Calculated properties

At the r²SCAN+U level, CuMo2O7 (space group P2/c, #13) shows a Cu 3d PDOS per atom integrated over occupied states of 9.1, a DOS-weighted average of E − E_VBM over occupied Cu 3d states of -3.02 eV, a Mo 4d PDOS per atom integrated over occupied states of 3.3, a DOS-weighted average of E − E_VBM over occupied Mo 4d states of -3.88 eV, an O 2p PDOS per atom integrated over occupied states of 4.8 and a DOS-weighted average of E − E_VBM over occupied O 2p states of -2.32 eV.
According to r2SCAN, Sr2Ga2O5 (space group Pbca, #61) has a Ga 4s PDOS per atom integrated over occupied states of 0.5, a DOS-weighted average of E − E_VBM over occupied Ga 4s states of -4.89 eV, a Ga 4p PDOS per atom integrated over occupied states of 0.8, a DOS-weighted average of E − E_VBM over occupied Ga 4p states of -2.67 eV, an O 2p PDOS per atom integrated over occupied states of 5.1 and a DOS-weighted average of E − E_VBM over occupied O 2p states of -1.45 eV.
According to r2SCAN, Ag12Zn3Al (space group P4/mmm, #123) has an Ag 4d PDOS per atom integrated over occupied states of 9.9, a mean energy of the filled silver 4d states measured from the Fermi level of -5.14 eV, a Zn 3d PDOS per atom integrated over occupied states of 10, a mean energy of the filled zinc 3d states measured from the Fermi level of -7.73 eV, an Al 3p PDOS per atom integrated over occupied states of 2.7 and a mean energy of the filled aluminum 3p states measured from the Fermi level of -3.51 eV.
At the r²SCAN+rVV10 level, La4GeAsN (space group Cmcm, #63) shows a N 2p PDOS per atom integrated over occupied states of 3.8 and a mean energy of the filled nitrogen 2p states measured from the Fermi level of -3.34 eV.